Computed values

[r²SCAN+rVV10] hexagonal AlB2N3 (No. 193), 2D form, 2L: cleavage energy = 0.30 J/m²
[r2SCAN] Ti3TaGe2Si6 (C222), neutral Si vacancy (14-fold site), 24-atom cell: average nearest-neighbor outward relaxation at the defect site = -0.030 angstrom, maximum atomic displacement in the host lattice = 0.106 angstrom
[PBEsol+U] orthorhombic NiSbO2 (No. 20), (110) face, 8.8 Å slab: total magnetic moment per atom = 0.25 μ_B/atom
[r2SCAN] hexagonal TiCu2 (No. 194), point defect Zn_Cu (site 1 of 2), sublattice concentration 1/24: ΔE_sub = -0.33 eV
[PBEsol] cubic Au4InSb (No. 216): ΔHf = -0.01 eV atom⁻¹
[LDA] Sc5Te2 (Cmcm), neutral Te vacancy (site 1 of 2), 28-atom cell, Sc-rich (remark: doubtful: it includes the strain energy of another functional's geometry): defect formation energy = 1.78 eV
[DD-PBE0] phenacite-type zinc germanate, point defect Bi_Ge, sublattice concentration 1/6 (remark: doubtful): calculated largest energy gap near the Fermi level = 2.485 eV [experiment: undoped Zn2GeO4 (willemite, R-3): band gap 4.6 eV]
[rMGGAC] Cr23C6 (Fm-3m), N substituting for C, 1 in 6: DOS within ~0.4 eV of EF = 0.805 states/eV per atom